r2SCAN+rVV10 predicts that a short-circuited thin-film capacitor of (001)-oriented P4mm PbZr<sub>0.5</sub>Ti<sub>0.5</sub>O<sub>3</sub> contacted by the LaO planes of two LaNiO<sub>3</sub>(001) electrodes (17 cation planes thick, ending in (Zr,Ti)O2, ordered alloy, cubic perovskite LaNiO3 strained to fit the film, abrupt single-domain model, planes counted from the interface that the polarization points away from) (remark: not checked against measurements; the electrode is strained by up to 5.1%) has a polar cation–anion offset (out of plane, cation plane no. 7) of 0.29 Å, a polar cation–anion offset (out of plane, cation plane no. 8) of 0.38 Å, a polar cation–anion offset (out of plane, cation plane no. 9) of 0.28 Å, a polar cation–anion offset (out of plane, cation plane no. 10) of 0.38 Å, a polar cation–anion offset (out of plane, cation plane no. 11) of 0.29 Å and a polar cation–anion offset (out of plane, cation plane no. 12) of 0.38 Å.